Calculated properties

marcasite-type ruthenium diarsenide (Pnnm, orthorhombic), (100) facet, 13.7 Å film; PBE; ⟨dNN⟩ 2.430 angstrom; film thickness measured between the outermost atomic centers 12.86 angstrom; closest atom–atom distance 2.373 angstrom
Al2Cu (P-3m1, trigonal), (0001) facet, 18.7 Å film; r2SCAN; vacuum work function 4.30 eV
brucite-type H2FeO2, free-standing 2D crystal, 1 layer; vdW-DF (remark: doubtful); conduction band minimum below the vacuum level 1.46 eV
Al2AsSb (Pmn21, orthorhombic); PBE+D4; E_form -0.25 eV/atom
In3Ga2Al3N8 (Pm, monoclinic), carbon dopant on a nitrogen site (C_N) (site 5 of 8), 6.25% C; PBEsol (remark: doubtful: the moment doesn't fit the electron count, so bands are partly filled on this k-mesh); net μ_spin per cell 0.730 μB; largest single-site spin moment (m_max) 0.196 μB
Cd3ZnTeSe3 (Amm2, orthorhombic); AM05; CBM effective mass 0.07 m_0
NbW3Se7S (Pm, monoclinic); rev-vdW-DF2 (remark: doubtful: the cell and its end members may not have kept one structure); NbW3Se8–NbW3S8 mixing energy (Pm endmembers as reference) 9.907 meV/atom
TaNbN2 (Imm2, orthorhombic); LDA; cell length a 2.913 angstrom; b-axis length 5.693 angstrom; lattice constant c 5.046 angstrom
ZnCd2Hg3S3Te3 (Cm, monoclinic), (010) facet, 6.5 Å film; r2SCAN+rVV10; valence band maximum below the vacuum level 5.58 eV
α-cobalt, (0001) facet, 18.1 Å film; r2SCAN; surface energy per unit area 2.24 J/m²; vs lab value: Co (β (HCP), P63/mmc): mean surface energy 2.1 J/m²
L11 NiCu, (11-20) facet, 4.9 Å film; PBEsol; vacuum work function 4.66 eV
PtHg4 (Im-3m, cubic); r2SCAN; DOS within ~0.4 eV of EF 0.171 states/eV per atom
hexagonal gallium nitride, (10-10) facet, 11.0 Å film; RPBE (remark: doubtful: it includes the strain energy of another functional's geometry); surface energy per unit area 1.65 J/m²
ScCoSn (Fmmm, orthorhombic); PBEsol; calculated Eg 0.00 eV
LiAgCl2 (R3m, rhombohedral), (11-20) facet, 4.0 Å film; r2SCAN; conduction band minimum below the vacuum level 2.72 eV
In2PAs (I-42d, tetragonal), (110) facet, 12.9 Å film; PBEsol; conduction band minimum below the vacuum level 4.28 eV